HSE06 ΔSCF run on amorphous InGa₃Zn₂O₈ capped with amorphous HfO₂, O atom (bonded to 1 Ga at 1.85 Å, 1 Zn at 2.04 Å and 1 In at 2.05 Å; 2.5 Å from the defect's centre; 2.7 Å into the amorphous InGa3Zn2O8 from the interface) at an O vacancy (charge +2; 4.1 Å into the amorphous InGa3Zn2O8 from the interface) in a stack (remark: atoms' shifts narrowly missed their lab check; one small model of the interface; includes a wider rearrangement of the stack; atoms move off their sites) finished: core-level shift (CLS) of O 1s from its mean binding energy inside the pristine (defect-free) amorphous InGa₃Zn₂O₈ = 0.59 eV
rev-vdW-DF2 run on Al/Co-terminated CoAl(110) with adsorbed CH₃NC finished: net atoms-in-molecules (AIM) charge of the adsorbate = -0.65 e, change in work function due to adsorption of one adsorbate per 0.91 nm² = -0.82 eV, highest harmonic wavenumber of the adsorbate = 3019 cm-1
r2SCAN+rVV10 run on polar orthorhombic (Pca21) HfO2 with Sc on 6.25% of the cation sites and compensating vacancies on 1.56% of the O sites, clamped to the polar phase's (001) plane at -3% biaxial strain, in its own lowest orientation, one quasi-random Hf30Sc2O63 cell finished: cell volume normalised by the number of cation sites = 32.59 Å³, mean in-plane stress (tensile positive) = -5.6 GPa
HSE06 run on amorphous Al2O3 on ZnO(11-20), O atom (bonded to 2 Al at 1.77 to 1.85 Å and 1 Zn at 2.09 Å; 0.8 Å into the amorphous Al2O3 from the interface) in a stack (remark: one small model of the interface) finished: ground-state intrinsic atomic orbital (IAO) charge on the oxygen atom = -1.00 e
LDA run on perovskite CaZrO3, (110) film at -2% biaxial strain, space group Pnma, pseudocubic axes a ≤ b (remark: the same calculation in PBEsol on the r2SCAN+rVV10 structure missed its lab check) finished: ε_∞ along a = 4.74, optical dielectric constant along the b axis = 4.74, cc component of the high-frequency dielectric tensor ε_∞ = 4.61
ωB97M-V//ωB97X-D3(BJ) run on gaseous TiClBr2⁻, triplet, anion of: dibromochlorotitanium (remark: the singlet is spin-contaminated, so the true gap is probably about twice this) finished: singlet energy relative to the triplet (without ZPE) = 0.30 eV
HSE06 ΔSCF run on amorphous InGaZnO₄ capped with amorphous Al₂O₃, O atom (bonded to 3 Al at 1.75 to 2.02 Å; 2.8 Å from the defect's centre; 3.1 Å into the amorphous Al2O3 from the interface) at an O vacancy (charge 0; 2.0 Å into the amorphous Al2O3 from the interface) in a stack (remark: atoms' shifts narrowly missed their lab check; one small model of the interface; includes a wider rearrangement of the stack; the band offset between the layers probably has the wrong sign; not converged with the cell's size) finished: core-level shift (CLS) of O 1s from its mean binding energy inside the pristine (defect-free) amorphous InGaZnO₄ = 0.51 eV
RPBE//rev-vdW-DF2 run on decomposition of surface-bound CH₃CH(CH₃)CH(CH₃)CH₃ to surface-bound CH₃CH(CH₃)C(CH₃)CH₃ and hydrogen adatom on Ru(101̄1) (remark: the reactant is unbound in this method, so this means little) finished: activation energy from the adsorbed reactant = 1.11 eV